Calculated properties

Q: What does Boltzmann equation in PET-OMat, on a structure that the potential relaxed and DFT didn't give for trigonal Ca2VO3 (P-3m1) (temperature: 300)?
A: The average phonon linewidth as a percentage of frequency at 300 K from a BTE calculation with a machine learning potential (MLP) is 0.96 %, the κC/(κP + κC) at 300 K (phonon BTE, ML potential) is 1.13 %, the proportion of heat-carrying phonon scattering due to 4-phonon interactions at 300 K (Peierls-Boltzmann equation, machine-learning force field) is 8.6 % and the phonon mean-free-path at a normalised accumulated thermal conductivity of 0.5 at 300 K (Peierls–Boltzmann equation, ML interatomic potential) is 25.7 nm.

Q: What does Boltzmann equation in PET-MAD, on a structure that the potential relaxed and DFT didn't give for orthorhombic KAsO3 (P212121) (temperature: 300)?
A: The average phonon linewidth as a percentage of frequency at 300 K from a BTE calculation with a machine learning potential (MLP) is 35.36 %.

Q: What does Boltzmann equation in PET-OMat, on a structure that the potential relaxed and DFT didn't give for tetragonal ZnCo3Fe8O16 (P-4m2) (temperature: 300)?
A: The average phonon linewidth as a percentage of frequency at 300 K from a BTE calculation with a machine learning potential (MLP) is 1.61 %, the κC/(κP + κC) at 300 K (phonon BTE, ML potential) is 3.84 %, the proportion of heat-carrying phonon scattering due to 4-phonon interactions at 300 K (Peierls-Boltzmann equation, machine-learning force field) is 3.9 % and the phonon mean-free-path at a normalised accumulated thermal conductivity of 0.5 at 300 K (Peierls–Boltzmann equation, ML interatomic potential) is 139.8 nm.

Q: What does Boltzmann equation in PET-MAD, on a structure that the potential relaxed and DFT didn't give for Ba3Ta2O7 (I4/mmm) (temperature: 300)?
A: The average phonon linewidth as a percentage of frequency at 300 K from a BTE calculation with a machine learning potential (MLP) is 1.37 %, the κC/(κP + κC) at 300 K (phonon BTE, ML potential) is 2.76 %, the proportion of heat-carrying phonon scattering due to 4-phonon interactions at 300 K (Peierls-Boltzmann equation, machine-learning force field) is 5.3 % and the phonon mean-free-path at a normalised accumulated thermal conductivity of 0.5 at 300 K (Peierls–Boltzmann equation, ML interatomic potential) is 25.2 nm.

Task: estimate the Boltzmann equation in PET-OMat, on a structure that the potential relaxed and DFT didn't result for α-MnMoO4 (C2/m) (temperature: 300).
Answer: average phonon linewidth as a percentage of frequency at 300 K from a BTE calculation with a machine learning potential (MLP) 8.05 %

Q: What does Boltzmann equation in PET-OMat, on a structure that the potential relaxed and DFT didn't give for V3MoO6 (R3) (temperature: 300)?
A: The average phonon linewidth as a percentage of frequency at 300 K from a BTE calculation with a machine learning potential (MLP) is 1.27 %, the κC/(κP + κC) at 300 K (phonon BTE, ML potential) is 2.90 %, the proportion of heat-carrying phonon scattering due to 4-phonon interactions at 300 K (Peierls-Boltzmann equation, machine-learning force field) is 2.9 % and the phonon mean-free-path at a normalised accumulated thermal conductivity of 0.5 at 300 K (Peierls–Boltzmann equation, ML interatomic potential) is 35.1 nm.

Q: What does Boltzmann equation in PET-OMat, on a structure that the potential relaxed and DFT didn't give for orthorhombic MnFeGaO4 (Imma) (temperature: 300)?
A: The average phonon linewidth as a percentage of frequency at 300 K from a BTE calculation with a machine learning potential (MLP) is 2.13 %, the κC/(κP + κC) at 300 K (phonon BTE, ML potential) is 4.02 %, the proportion of heat-carrying phonon scattering due to 4-phonon interactions at 300 K (Peierls-Boltzmann equation, machine-learning force field) is 3.4 % and the phonon mean-free-path at a normalised accumulated thermal conductivity of 0.5 at 300 K (Peierls–Boltzmann equation, ML interatomic potential) is 82.4 nm.

Q: What does Boltzmann equation in PET-OMAD, on a structure that the potential relaxed and DFT didn't give for rhombohedral Bi10Te3 (R-3m) (temperature: 300)?
A: The average phonon linewidth as a percentage of frequency at 300 K from a BTE calculation with a machine learning potential (MLP) is 2.13 %, the κC/(κP + κC) at 300 K (phonon BTE, ML potential) is 12.57 %, the proportion of heat-carrying phonon scattering due to 4-phonon interactions at 300 K (Peierls-Boltzmann equation, machine-learning force field) is 19.7 % and the phonon mean-free-path at a normalised accumulated thermal conductivity of 0.5 at 300 K (Peierls–Boltzmann equation, ML interatomic potential) is 16.3 nm.